Calculated properties

[optB88-vdW] rhombohedral GaInO6Sc2 (R32, no. 155), R32 configuration, 0% heteroatomic pairs (remark: doubtful: it includes the strain energy of another functional's geometry): energy of formation = -2.89 eV/atom
[PBE+D3(BJ)] orthorhombic AgAu2 (Cmmm, no. 65) (remark: doubtful: it includes the strain energy of another functional's geometry): energy of formation = 0.02 eV/atom
[revPBE] trigonal AgNiPdSn (P3m1, no. 156): energy of formation = 0.18 eV/atom
[PBEsol] trigonal Bi2GeHg (P3m1, no. 156): energy of formation = 0.27 eV/atom
[PET-OMAD-S (machine-learned potential)] tetragonal Al2Si (I4/mmm, no. 139): energy of formation = 0.11 eV/atom
[r²SCAN] tetragonal O3PbRu (I4/mcm, no. 140): energy of formation = -1.17 eV/atom
[PBE] monoclinic AlGa2InS6 (Cm, no. 8): energy of formation = -0.67 eV/atom
[MACE-MPA-0 (machine-learned potential)] orthorhombic Al4Co3Cu2Nb3 (C222, no. 21): energy of formation = -0.07 eV/atom
[PBE] tetragonal BiBr6Cs2Li (P4/mmm, no. 123) (remark: doubtful: it includes the strain energy of another functional's geometry): energy of formation = -1.40 eV/atom
[PBEsol] tetragonal Fe3PdPt (P4mm, no. 99): energy of formation = -0.07 eV/atom
[MACE-MPA-0 (machine-learned potential)] monoclinic CdH2O4Si (Pm, no. 6): energy of formation = -1.70 eV/atom
[r²SCAN+rVV10] rhombohedral CSi (R-3m, no. 166) (remark: doubtful: it includes the strain energy of another functional's geometry): energy of formation = 0.51 eV/atom; vs lab value: CSi (3C, F-43m): formation enthalpy -62.7 kJ/mol (298 K)
[RPBE] rhombohedral Ge4Mn3Mo (R3, no. 146) (remark: doubtful: it includes the strain energy of another functional's geometry): energy of formation = -0.05 eV/atom
[AM05] orthorhombic Ge2Pd2Pt3Si3 (Cmmm, no. 65) (remark: doubtful: it includes the strain energy of another functional's geometry): energy of formation = -0.31 eV/atom
[PBEsol] rhombohedral Bi2NiO6Pb (R3, no. 146): energy of formation = -1.00 eV/atom
[r²SCAN] trigonal AlLaO3 (P3m1, no. 156): energy of formation = -3.04 eV/atom; vs lab value: La2Al2O6 (R-3c): formation enthalpy -3588 kJ/mol (298 K)